Hf2PtSe3STe2 [Cm], +3% biaxial strain in the (001) plane, other dimensions held by r2SCAN+D3(BJ) => theoretical energy band gap 0.4 eV
hexagonal SrAgCO3F [P-6m2, No. 187] by DFT-PBEsol => electron effective mass m* 0.76 m₀